Simulation summary

According to HSEsol, ordered Ga₀.₅Al₀.₅P₀.₇₅Sb₀.₂₅ (P3m1, no. 156) has a calculated band-gap energy of 0.46 eV.
At the WC level, Hf2B (R-3m) shows a calculated band-gap energy of 0.00 eV.
According to HSE06 hybrid DFT, Pt₃SrC (P4mm, no. 99) has a calculated band-gap energy of 0.00 eV.
According to r²SCAN+rVV10, ordered Cr₄In₀.₅Ga₀.₅ (P4/m, no. 83) (SL with (m, n) = (1, 1)) (remark: not the ground state; doubtful) has a calculated band-gap energy of 0.00 eV.
According to HSE06 hybrid DFT, Ni₂PtPdGe₂ (P4mm, no. 99) (SL with (m, n) = (1, 1)) has a calculated band-gap energy of 0.00 eV.
According to HSE06 hybrid DFT, GaYGe₂ (P4/mmm, no. 123) has a calculated band-gap energy of 0.00 eV.
At the HSE06 hybrid DFT level, In₂ZnGeAs₂P₂ (P4̄2₁m, no. 113) (SL with (m, n) = (2, 2)) shows a calculated band-gap energy of 1.12 eV.
According to optPBE-vdW, Au₂Ti (I4/mmm, no. 139) has a calculated band-gap energy of 0.00 eV.
According to TPSS, caesium cyanide (R3m, no. 160) has a calculated band-gap energy of 5.07 eV.
At the DFT-LDA level, TaMgCaN₃ (C2, no. 5) shows a calculated band-gap energy of 1.38 eV.
According to r2SCAN meta-GGA, ZnNi₂Fe₂Ta (Imm2, no. 44) (SL with (m, n) = (1, 1)) has a calculated band-gap energy of 0.00 eV.
At the GGA-PBEsol level, Pb₂Rh₃Ba (P6/mmm, no. 191) shows a calculated band-gap energy of 0.00 eV.
According to r2SCAN meta-GGA, Ni2BC (Amm2) (1 + 1 superlattice) has a calculated band-gap energy of 0.00 eV.
According to HSE06+D3, AlSbGa₂Se₄Te₂ (R3m, no. 160) (SL with (m, n) = (1, 1)) has a calculated band-gap energy of 0.48 eV.
According to r2SCAN meta-GGA, BiK₂SbS₂Te₂ (Pm, no. 6) (SL with (m, n) = (3, 3)) has a calculated band-gap energy of 1.14 eV.
At the optB88-vdW level, AgIn2 (P63/mmc) shows a calculated band-gap energy of 0.00 eV. In experiments on AgIn2 (C16, I4/mcm), the band gap is 0 eV (a metal, no gap).
At the GGA-PBEsol level, hafnon (hafnium(IV) silicate) shows a calculated band-gap energy of 5.38 eV. Measurements on HfSiO4 (amorphous) find a band gap of 6.0 eV.
According to SCAN, Zr₂Hf₂C (P4/mmm, no. 123) (SL with (m, n) = (1, 1)) has a calculated band-gap energy of 0.00 eV.
At the GGA-PBEsol level, ordered CoVSe₁.₅S₁.₅ (Pm, no. 6) (SL with (m, n) = (1, 1)) shows a calculated band-gap energy of 0.00 eV.
At the GGA-PBEsol level, ordered Ta₀.₅Nb₀.₅MnFe (Pmma, no. 51) (SL with (m, n) = (2, 2)) shows a calculated band-gap energy of 0.00 eV.
At the HSE03 level, a freestanding sheet of NbS₂H (bilayer, 0° twist, S atop S) shows a calculated band-gap energy of 2.72 eV.
According to HSE12s, TaNbS4 (P-3m1) (2 + 2 superlattice) has a calculated band-gap energy of 0.00 eV.
At the M06-SX level, InNi₄Sb (F4̄3m, no. 216) shows a calculated band-gap energy of 0.00 eV.
According to HSE06 hybrid DFT, C15 V₂Zr (Fd3̄m, no. 227) has a calculated band-gap energy of 0.00 eV. As measured, V2Zr (Fd-3m) has a band gap of 0 eV (a metal, no gap).
According to HSE06 hybrid DFT, SrCaAu2Bi2 (P3m1) (2 + 2 superlattice) has a calculated band-gap energy of 0.00 eV.
According to HSE06 hybrid DFT, LiLaSrSTe₂ (Cmcm, no. 63) has a calculated band-gap energy of 1.68 eV.
According to GGA-PBEsol, ZrIr2Cu (P4/mmm) has a calculated band-gap energy of 0.00 eV.
At the r2SCAN meta-GGA level, HgZnS2 (Cm) shows a calculated band-gap energy of 0.90 eV.
According to HISS, WBC (P2/c, no. 13) (SL with (m, n) = (2, 2)) has a calculated band-gap energy of 0.00 eV.
At the DFT-LDA level, ordered SrSi₀.₅Ge₀.₅O₃ (P4/mmm, no. 123) (SL with (m, n) = (1, 1)) shows a calculated band-gap energy of 1.43 eV.
At the HSE06 hybrid DFT level, LaBaNO (R3m, no. 160) shows a calculated band-gap energy of 1.94 eV.
According to TPSS, Ga₂Pt₂Y (P4/nmm, no. 129) has a calculated band-gap energy of 0.00 eV.